Calculated properties

Sc₂S₃ [R3̄m, no. 166] by evGW0 -> calculated Eg 3.36 eV; vs experiment: Sc2S3 (Fddd): band gap 2.8 eV
Hf₂MnIr [Amm2, no. 38] by r2SCAN -> calculated Eg 0.00 eV
pyrochlore Tm₂V₂O₇ by HSE06 (remark: 4f levels left out) -> calculated Eg 2.06 eV
YCuF4 [I41/a] by HSE06 -> calculated Eg 3.26 eV
Cs₂Cd₂O₃ [C2/m, no. 12] by r2SCAN -> calculated Eg 1.44 eV
RbTl₃Cr₂V₂Cl₁₀F₂ [P1, no. 1] by HSE06 -> calculated Eg 2.95 eV
chalcopyrite AgGaSe₂ by DD-r2SCANH with spin-orbit coupling -> calculated Eg 1.53 eV; vs experiment: band gap 1.83 eV (direct)
CaMg3Ni2H8 [P21] by r2SCAN -> calculated Eg 1.64 eV
Be2InAsTe2 [Cmc21] by HSE06 -> calculated Eg 2.10 eV
I-Cu₂MoS₄ by HSE06 -> calculated Eg 1.89 eV
NbVO₄ [Pbcn, no. 60] by HSE06 -> calculated Eg 1.89 eV
RbTlMgSnO₄ [I4̄, no. 82] by HSE06 -> calculated Eg 4.09 eV
GaVO4 [P-1] by HSE06 -> calculated Eg 4.70 eV
Na₂Ge₂O₅ [P2₁/c, no. 14] by HSE06 -> calculated Eg 4.94 eV
K₂GeSe₃ [P2₁/c, no. 14] by r2SCAN+rVV10 -> calculated Eg 2.11 eV
CuMoO4 [P42/m] by r2SCAN+U -> calculated Eg 1.56 eV
Mg₇Mn₂O₁₀ [C2, no. 5] by HSE06 -> calculated Eg 2.14 eV
LaW₂SbO₉ [C2/c, no. 15] by DD-r2SCANH with spin-orbit coupling -> calculated Eg 6.12 eV
K₃Ba₇₀(BO₃)₂₄P₂₃ [P3̄m1, no. 164], nonmagnetic calculation by r2SCAN -> calculated Eg 1.15 eV
La2Th2UO10 [R-3m] by r2SCAN -> calculated Eg 1.57 eV
TaNbC [Pmc2₁, no. 26] by r2SCAN -> calculated Eg 0.00 eV
BiHf₁₅O₃₂ [P1, no. 1] by HSE06 -> calculated Eg 1.56 eV
Fe₇O₉F₃ [R3, no. 146] by r2SCAN+U -> calculated Eg 1.21 eV
ThPd₃ [R3̄m, no. 166] by r2SCAN -> calculated Eg 0.00 eV
ZnSn(BO₃)₂ [R3̄, no. 148] by HSE06 -> calculated Eg 5.17 eV
Hf₅Ir₃B [P6₃/mcm, no. 193] by PBEsol -> calculated Eg 0.00 eV
RhPtGe₂ [Pmn2₁, no. 31] by revTPSS -> calculated Eg 0.00 eV
Na₂MoO₂F₄·H₂O [P2₁2₁2₁, no. 19] by HSE06 -> calculated Eg 5.35 eV
beta-HfMo₂O₈ [C2/c, no. 15] by HSE06 -> calculated Eg 4.44 eV
NbNi2Te2 [Pnma] by HSE06 -> calculated Eg 0.00 eV
GeB₄O₇ [Pmn2₁, no. 31], start: r²SCAN by GW (G0W0@r2SCAN) -> calculated Eg 6.82 eV
Cs₂CuP [Cmcm, no. 63] by HSE06 -> calculated Eg 1.57 eV